| Crystal | Space group | Method | Volume per atom [Å3/atom] |
|---|---|---|---|
| Mg4HfPd4Al | Cmmm | r2SCAN | 17 |
| Hf3Sn2C2 | R-3m | r2SCAN | 18 |
| LaCO | C2/m | r²SCAN+rVV10 | 17 |
| TlCd2O5B | Pbam | r2SCAN | 13 |
| Ba2Fe2O5 | Cccm | r²SCAN+U | 15 |
| Al5SbAs4 | I-4 | r²SCAN+rVV10 | 24 |
| TaPdBaKO6 | Pnnm | r²SCAN+rVV10 | 13 |
| TiAl2NiO6 | R3 | r²SCAN+U | 9 |